Computed values

Ti2WPt intermetallic [Fm-3m, cubic]; r2SCAN; mass per unit volume 12.78 g/cc; mean distance to the closest neighbouring atom 2.716 Å; cell length a 6.272 Å; average distance from the Pt site to its 8 nearest neighbors 2.716 Å
NbVMo4 intermetallic [Cmmm, orthorhombic]; r2SCAN; mass per unit volume 9.379 g/cc; mean distance to the closest neighbouring atom 2.713 Å; cell length a 4.441 Å; unit-cell parameter b 9.459 Å; lattice parameter c 4.448 Å; average distance from the V site to its 8 nearest neighbors 2.733 Å
tantalum gold silicide Ta2AuSi [P4/mmm, tetragonal]; r2SCAN; mass per unit volume 15.10 g/cc; mean distance to the closest neighbouring atom 2.745 Å; cell length a 2.884 Å; lattice parameter c 7.756 Å; average distance from the Si site to its 12 nearest neighbors 2.761 Å
MgCd3B8 [P6/mmm]; r2SCAN; mass per unit volume 5.804 g/cc; mean distance to the closest neighbouring atom 2.073 Å; cell length a 6.253 Å; lattice parameter c 3.785 Å; average bond length from Mg to its 12 closest atoms 2.611 Å; average bond length from Cd to its 12 closest atoms 2.617 Å
Mg2Zn3S2Te3 [Imm2, orthorhombic]; r2SCAN; mass per unit volume 4.368 g/cc; mean distance to the closest neighbouring atom 2.488 Å; cell length a 4.186 Å; unit-cell parameter b 21.44 Å; lattice parameter c 5.860 Å; average bond length from Zn to its 4 closest atoms 2.526 Å
ZrNbAl6 intermetallic [C2/m, monoclinic]; r2SCAN; mass per unit volume 4.332 g/cc; mean distance to the closest neighbouring atom 2.729 Å; cell length a 9.613 Å; unit-cell parameter b 3.881 Å; lattice parameter c 7.775 Å; cell angle beta (conventional cell) 113.9 deg
ScRhAu2 intermetallic [I4/mmm, tetragonal]; r2SCAN; mass per unit volume 13.52 g/cc; mean distance to the closest neighbouring atom 2.772 Å; cell length a 3.920 Å; lattice parameter c 8.662 Å; average distance from the Au site to its 12 nearest neighbors 2.871 Å
Ba2Sc2Ag2S4TeSe [Amm2, orthorhombic]; r2SCAN; mass per unit volume 5.000 g/cc; mean distance to the closest neighbouring atom 2.674 Å; cell length a 10.51 Å; unit-cell parameter b 4.067 Å; lattice parameter c 14.22 Å; average bond length from Se to its 4 closest atoms 2.705 Å
Pt3RhCu2Al6 [I4mm]; r2SCAN; mass per unit volume 9.824 g/cc; mean distance to the closest neighbouring atom 2.591 Å; cell length a 4.335 Å; lattice parameter c 17.58 Å; average bond length from Rh to its 8 closest atoms 2.615 Å; average bond length from Pt to its 8 closest atoms 2.631 Å
Nb2CN [Amm2, orthorhombic]; r2SCAN; mass per unit volume 7.416 g/cc; mean distance to the closest neighbouring atom 2.105 Å; cell length a 5.879 Å; unit-cell parameter b 9.171 Å; lattice parameter c 5.279 Å; average distance from the Nb site to its first coordination shell 2.170 Å
TiVRu2 intermetallic [P4/mmm, tetragonal]; r2SCAN; mass per unit volume 8.993 g/cc; mean distance to the closest neighbouring atom 2.623 Å; average bond length from V to its 8 closest atoms 2.623 Å; average bond length from Ti to its 8 closest atoms 2.623 Å
Cs2Au2Zn2TeSe3 [Cm, monoclinic]; HSE06; mass per unit volume 6.058 g/cc; mean distance to the closest neighbouring atom 2.723 Å; cell length a 14.23 Å; unit-cell parameter b 6.506 Å; lattice parameter c 6.846 Å; cell angle beta (conventional cell) 92.01 deg